Computed values

## tetragonal P42/nmc Hf₀.₅Zr₀.₅O₂ with Ga substituting 6.25% of the cation sites and charge-compensating vacancies on 1.56% of the O sites, coherent with the (001) plane of the polar phase at -1% biaxial strain, in its own most stable orientation, one SQS supercell (Hf₁₅Zr₁₅Ga₂O₆₃)
r2SCAN results
remark: the same calculation in r2SCAN+rVV10 missed its lab check; the tetragonal cell is distorted, and is tetragonal only on average; linear only in small fields
mean static relative permittivity at constant strain: 43.7
static κ normal to the film at fixed strain, in-plane fourfold axis: 65.5
lowest principal low-frequency permittivity at constant strain, electronic plus ionic: 19.0
intermediate principal static κ at fixed strain: 46.3
largest principal static relative permittivity ε^S: 65.6

## rutile TiO₂ supercell (8 formula units) with 1 Hf substituting for Ti, (110) film clamped to the lattice of RuO2, space group P1, the ideal rutile cell's axes a ≤ b, single domain at 0 K and fixed strain
LDA results
remark: the same calculation in r2SCAN+rVV10 missed its lab check; a very soft mode makes the permittivity uncertain normal to the film; functionals disagree on how polar it is; for one orientation of the dopants; the cell is polar, so this may be a frozen ferroelectric's response; undoped rutile TiO2 comes out much too soft
directionally averaged static relative permittivity εr: 570
static k value in the film thickness direction: 423
a-axis static dielectric constant: 317
static relative permittivity along the b axis: 348
static permittivity parallel to the c axis: 1050

## a (001) superlattice of rutile TiO2 and SiO2, 5 and 1 cation planes in turn, stress-free, space group C2/m, the ideal rutile cell's axes a ≤ b, single domain at 0 K and fixed strain
PBEsol results
remark: the same calculation in r2SCAN+rVV10 missed its lab check; undoped rutile TiO2 comes out much too soft
directionally averaged static relative permittivity εr: 103
out-of-plane static dielectric constant: 144
a-axis static dielectric constant: 82.1
static relative permittivity along the b axis: 82.1
static permittivity parallel to the c axis: 144

## monoclinic P21/c ZrO₂ with 6.25% cation-site Mg doping and 3.12% of O sites vacant for charge compensation, 0 GPa, Zr₃₀Mg₂O₆₂ quasirandom supercell, single configuration
r2SCAN+rVV10 results
mean static relative permittivity at constant strain: 18.7
lowest principal low-frequency permittivity at constant strain, electronic plus ionic: 16.2
intermediate principal static κ at fixed strain: 19.6
largest principal static relative permittivity ε^S: 20.5

## cation-anion co-doped m-HfO₂ (P21/c), La on 3.12% of cation sites, F on 1.56% of anion sites, 0 GPa, Hf₃₁LaO₆₃F quasirandom supercell, single configuration
r2SCAN+rVV10 results
mean static relative permittivity at constant strain: 17.6
lowest principal low-frequency permittivity at constant strain, electronic plus ionic: 14.4
intermediate principal static κ at fixed strain: 18.4
largest principal static relative permittivity ε^S: 19.9

## Sc/Ta co-substituted HfO₂ (monoclinic, P21/c) with cation fractions of 3.12% and 3.12%, respectively, 0 GPa, Hf₃₀ScTaO₆₄ quasirandom supercell, single configuration
r2SCAN results
mean static relative permittivity at constant strain: 17.9
lowest principal low-frequency permittivity at constant strain, electronic plus ionic: 14.7
intermediate principal static κ at fixed strain: 18.6
largest principal static relative permittivity ε^S: 20.4

## tetragonal P42/nmc Hf₀.₅Zr₀.₅O₂ with Sc substituting 6.25% of the cation sites and charge-compensating vacancies on 1.56% of the O sites, coherent with the (111) plane of the polar phase at +3% biaxial strain, in its own most stable orientation, one SQS supercell (Hf₁₅Zr₁₅Sc₂O₆₃)
r2SCAN+rVV10 results
remark: this method missed its lab check; the tetragonal cell is distorted, and is tetragonal only on average
mean static relative permittivity at constant strain: 28.1
strain-clamped static relative permittivity normal to the film, c axis at about 55° to the normal: 23.4
lowest principal low-frequency permittivity at constant strain, electronic plus ionic: 20.1
intermediate principal static κ at fixed strain: 27.2
largest principal static relative permittivity ε^S: 37.0

## tetragonal polymorph of ZrO₂ (P42/nmc), epitaxially strained to the (001) plane of the polar phase at -1% biaxial strain, in its own lowest-energy orientation
LDA results
remark: the same calculation in r2SCAN+rVV10 missed its lab check
mean static relative permittivity at constant strain: 39.2
static κ normal to the film at fixed strain, in-plane fourfold axis: 50.9
lowest principal low-frequency permittivity at constant strain, electronic plus ionic: 19.8
intermediate principal static κ at fixed strain: 47.1
largest principal static relative permittivity ε^S: 50.9

## tetragonal P42/nmc ZrO₂ with La substituting 12.5% of the cation sites and charge-compensating vacancies on 3.12% of the O sites, 0 GPa, Zr₂₈La₄O₆₂ quasirandom supercell, single configuration
LDA results
remark: the same calculation in r2SCAN+rVV10 missed its lab check
mean static relative permittivity at constant strain: 33.6
lowest principal low-frequency permittivity at constant strain, electronic plus ionic: 26.1
intermediate principal static κ at fixed strain: 32.4
largest principal static relative permittivity ε^S: 42.2

## Pca2₁ Hf₀.₅Zr₀.₅O₂ with Ga on 12.5% and Nb on 12.5% of the cation sites, 0 GPa, Hf₁₂Zr₁₂Ga₄Nb₄O₆₄ quasirandom supercell, single configuration
r2SCAN+rVV10 results
mean static relative permittivity at constant strain: 27.0
static dielectric tensor component ε11 at fixed strain, with 1 along the long axis a: 20.3
ε22^S (static): 29.6
static k value along the polar c axis at fixed strain: 30.9

## a (100) superlattice of rutile TiO2 and ZrO2, 3 and 1 cation planes in turn, stress-free, space group P2, the ideal rutile cell's axes, single domain at 0 K and fixed strain
r2SCAN+rVV10 with PBEsol's Born charges and ε∞ results
remark: this method missed its lab check; the cell is polar, so this may be a frozen ferroelectric's response; undoped rutile TiO2 comes out much too soft
directionally averaged static relative permittivity εr: 86.3
out-of-plane static dielectric constant: 75.9
a-axis static dielectric constant: 75.9
static relative permittivity along the b axis: 85.9
static permittivity parallel to the c axis: 97.1

## anatase TiO2 with 2 Y for Ti and 1 Mo for Ti in 8 formula units, lowest arrangement found, stress-free, space group P1, the ideal anatase cell's axes a ≤ b, single domain at 0 K and fixed strain
PBEsol results
remark: the same calculation in r2SCAN+rVV10 missed its lab check; the anatase cell is partly reconstructed; the cell is polar, so this may be a frozen ferroelectric's response
directionally averaged static relative permittivity εr: 34.8
a-axis static dielectric constant: 32.8
static relative permittivity along the b axis: 53.4
static permittivity parallel to the c axis: 18.1